Task: estimate the DFT-PBEsol result for the (100) surface of InAl2P2As [Imm2] (8.0 Å film).
Answer: γ_surf 0.80 J/m²

Q: What does DFT-r2SCAN give for a SnNi2LaSi(100) slab [I4mm] (4.3 Å thick film)?
A: The γ_surf is 1.20 J/m².

Q: What does DFT-PBEsol give for the (010) surface of RuIrGe2 [Pmn21] (5.9 Å film)?
A: The γ_surf is 2.48 J/m².

Q: What does DFT (LDA) give for a ZnAsS(010) slab [Pnma] (7.4 Å thick film) (remark: doubtful: it includes the strain energy of another functional's geometry)?
A: The γ_surf is 0.60 J/m².

Q: What does MACE-MPA-0 (machine-learned potential) give for the (110) surface of wilkmanite (Ni3Se4) [C2/m] (3.5 Å film)?
A: The γ_surf is 0.45 J/m².

Task: estimate the PET-OMAD-S (machine-learned potential) result for a PdPtSi2(010) slab [Pmc2_1] (6.0 Å thick film).
Answer: γ_surf 2.12 J/m²

Q: What does DFT-PBEsol give for an ordered Ga0.5Al0.5N(11-20) slab [P3m1] (6.3 Å thick film)?
A: The γ_surf is 2.13 J/m².

Q: What does DFT-PBE give for a L11 CuNi(11-20) slab [R-3m] (7.4 Å thick film) (remark: doubtful: it includes the strain energy of another functional's geometry)?
A: The γ_surf is 2.02 J/m².

Task: estimate the DFT-PBEsol result for a Ni2Pd(001) slab [C2/c] (6.3 Å thick film).
Answer: γ_surf 1.95 J/m²

Q: What does DFT-PBEsol give for a rock-salt magnesium monosulfide(110) slab (20.1 Å thick film)?
A: The γ_surf is 1.03 J/m².

Task: estimate the DFT-PBE result for the (010) surface of In3Sn [Cm] (5.5 Å film) (remark: doubtful: it includes the strain energy of another functional's geometry).
Answer: γ_surf 0.30 J/m²

Q: What does PET-OMat-S (machine-learned potential) give for a VNbC(11-20) slab [P3m1] (7.5 Å thick film)?
A: The γ_surf is 2.91 J/m².